{"compound": "MFM capacitor at 0 V (ferroelectric: Pca21 Hf₀.₅Zr₀.₅O₂ (111), both electrodes: Ir (111))", "system": "6 cation planes thick, ordered alloy, fcc Ir strained to fit the film, abrupt single-domain model, polarization counted from cubic fluorite, with 1 O removed for each outermost cation at its top interface, polarized away from the top interface", "method": "r2SCAN+rVV10", "remark": "not checked against measurements; includes any change in the interface's reconstruction", "energy change from the stoichiometric interface (relative to O2 at 0 K, uncorrected) [eV per O removed]": 3.49}
{"compound": "ferroelectric Pca2_1 ZrO₂(001) film sandwiched between W(110) electrodes under short-circuit conditions", "system": "8 cation planes thick, bcc W strained to fit the film, abrupt single-domain model, polarization counted from cubic fluorite, with 1/2 O removed for each outermost cation at its top interface, polarized toward the top interface", "method": "RPBE on r2SCAN+rVV10 geometries", "remark": "not checked against measurements; includes any change in the interface's reconstruction", "energy change from the stoichiometric interface (relative to O2 at 0 K, uncorrected) [eV per O removed]": 3.88}
{"compound": "short-circuited TiN(111)/Hf₀.₅Zr₀.₅O₂(001)/TiN(111) capacitor with a polar Pca2_1 film and N-terminated electrodes", "system": "8 cation planes thick, ordered alloy, rock-salt TiN strained to fit the film, abrupt single-domain model, polarization counted from cubic fluorite, with 1 O removed for each outermost cation at its top interface, polarized away from the top interface", "method": "LDA on r2SCAN+rVV10 geometries", "remark": "not checked against measurements; an electrode reconstructed in the reference capacitor; includes any change in the interface's reconstruction", "energy change from the stoichiometric interface (relative to O2 at 0 K, uncorrected) [eV per O removed]": 1.28}